DFT results

[transition-state theory with Eckart tunneling on ωB97M-V//ωB97X-D3(BJ)] gas-phase protolysis MgCp2 + HI → MgCpI + CpH (remark: this method missed its lab check on rates): common logarithm of the high-pressure limiting rate coefficient in cm³ molecule⁻¹ s⁻¹ at 100 °C = -18.1, common logarithm of the high-pressure limiting rate coefficient in cm³ molecule⁻¹ s⁻¹ at 200 °C = -17.0, common logarithm of the high-pressure limiting rate coefficient in cm³ molecule⁻¹ s⁻¹ at 300 °C = -16.2, common logarithm of the high-pressure limiting rate coefficient in cm³ molecule⁻¹ s⁻¹ at 400 °C = -15.7
[optB88-vdW//rev-vdW-DF2] (CH3)2NNH2 on Ir(111) with 2.9 preadsorbed CH2CHCH2 per nm², surface cell area 1.03 nm² (remark: the same calculation in rev-vdW-DF2 missed its lab check on clean surfaces): adsorbate binding energy (negative = attractive) = -1.06 eV, adsorption energy difference from the bare surface (positive if weaker) = 0.77 eV
[r2SCAN+rVV10] Se on S's site beside a vacancy of S across the layer in free-standing monolayer 2H-WS2 (remark: not checked against measurements): neutral formation energy referenced to solid Se and α-S = 3.62 eV
[r2SCAN+rVV10//rev-vdW-DF2] NH3 on Cp-precovered Mo(321) (2.4 Cp/nm²), surface cell area 1.67 nm² (remark: the same calculation in rev-vdW-DF2 missed its lab check on clean surfaces; the layer has a lower arrangement that the search missed; the clean surface's cell may differ in width): adsorption energy difference from the bare surface (positive if weaker) = 0.53 eV
[HSE06 on r2SCAN geometries] non-crystalline Ga-Zn oxide of metal composition Ga:Zn = 1:5, Zn atom (bonded to 4 O; 2.63 Å from the defect) at interstitial H (charge -1; as a hydroxyl; nearest metals Ga at 2.2 Å, Ga at 2.5 Å, Zn at 2.6 Å, Zn at 2.6 Å and Zn at 2.9 Å) (remark: such values missed their lab check; a learned potential made the glass; it may ionize in a larger cell; metals trap two of the electrons, and in HSE06 such forms are almost never as stable as charge +1): ⁶⁷Zn quadrupolar coupling constant C_Q = 7.3 MHz
[rev-vdW-DF2] SiH3CH3 adsorbate on Si-terminated Mo3Si(110) bearing 8.9 Cl atoms nm⁻², surface cell area 1.35 nm² (remark: this method missed its lab check on clean surfaces; it binds differently on the clean surface): adsorption energy difference from the bare surface (positive if weaker) = 1.22 eV
[r2SCAN+rVV10] cluster of 6 Sn atoms on Rh(111), lowest-energy structure found, unreacted with the surface (remark: this method missed its lab check; a larger cell may hold a lower, longer shape; the program warned about an electronic state; the slab's magnetism may be an artefact): per-atom dissociation energy of the supported cluster into isolated adatoms = 0.08 eV, binding energy of one atom to the rest of the adsorbed cluster, relative to an isolated adatom (positive if bound) = 0.02 eV, per-atom atomization energy of the supported cluster, to free atoms and the bare surface = 5.00 eV, reaction energy for dissociation into adsorbed fragments of 4 and 2 atoms = 0.01 eV, reaction energy for dissociation into adsorbed fragments of 3 and 3 atoms = 0.02 eV
[r2SCAN+rVV10 on rev-vdW-DF2 geometries] clean wz-ZnO(10-10) surface, ordered monolayer of the thiol C11H22S (R-SH → RS* + H*, R = undec-10-enyl, H* on a surface anion) (remark: not checked against measurements; a small difference, which magnifies errors): reaction energy per additional molecule as coverage goes from 2.98 to 3.98 nm⁻² (negative if favourable) = -2.5 eV, reaction energy per additional molecule as coverage goes from 3.98 to 4.47 nm⁻² (negative if favourable) = -1.9 eV
[DFT-r2SCAN] 2H-aluminium nitride, vacant nitrogen site complexed with a silicon dopant on an aluminum site, μ_tot(q = +1) = 1 μB, μ_tot(q = 0) = 0 μB (remark: such barriers missed their lab check, and real ones can be far lower): classical barrier to electron trapping by the defect in charge state +1, from configuration-coordinate curves = 0.36 eV, activation barrier for capture of an electron at charge +1, Marcus model = 0.26 eV, classical thermal barrier for hole capture from the 1D configuration-coordinate model, starting charge state 0 = 1.97 eV, Marcus barrier for valence-band hole capture by the 0 charge state = 1.90 eV
[DFT-PBEsol] B1 CaO with 4 substitutional Be on the Ca sublattice per 16-formula-unit supercell, one SQS supercell relaxed to zero stress, P1 symmetry (remark: not checked against measurements): lowest non-acoustic phonon frequency at the gamma point (32-atom cell, LO-TO splitting omitted) = 110 cm-1, ω_max(Γ) (optical modes, 32-atom cell, no LO-TO splitting) = 984 cm-1
[PBEsol on HSE06 geometries] beta-gallia, antimony dopant on a gallium site, charge +1, spin 1/2, on the Ga site with 6 O at a mean 2.00 Å, about Cs symmetry, nucleus: Ga with 4 O at 1.82 to 1.85 Å, 3.42 Å from the atom with the most spin, mean of 2 alike (remark: this charge is never the stable one; the isotropic part lacks core polarization): gallium-69 contact hyperfine constant = 88.4 MHz, b(⁶⁹Ga) (axial hf term, A∥ = a + 2b) = 2.16 MHz
[DD-r2SCAN] wurtzite gallium mononitride (P6_3mc), iron dopant on a gallium site complexed with a boron dopant on a gallium site, μ_tot(q = 0) = 5 μB, μ_tot(q = -1) = 4 μB: ΔQ (0/-1) = 1.01 amu^½ Å, largest shift in atomic position between the relaxed 0 and -1 charge states = 0.09 Å